Computed values

* hydrogen-passivated (2×1) reconstruction of the silicon (001) surface, outside the reaction site, reaction GeH4(g) → GeH3* + H* (dissociative adsorption) at the two atoms of one dimer (bare Si and bare Si), 2.36 nm² cell: transition-state theory on rev-vdW-DF2//r²SCAN+rVV10 (remark: r2SCAN+rVV10 missed its lab check on barriers) log10 of the rate of crossing the barrier in s⁻¹ (from the gas at 1 Torr, per free site, 400 °C) 2.1, log10 of the rate of crossing the barrier in s⁻¹ (from the gas at 1 Torr, per free site, 600 °C) 2.4, log10 of the rate of crossing the barrier in s⁻¹ (from the gas at 1 Torr, per free site, 800 °C) 2.5, log10 of the rate of crossing the barrier in s⁻¹ (from the gas at 1 Torr, per free site, 1000 °C) 2.7, log10 of the rate constant of crossing the barrier in s⁻¹ (from the adsorbed state, 400 °C) 9.6, log10 of the rate constant of crossing the barrier in s⁻¹ (from the adsorbed state, 600 °C) 10.2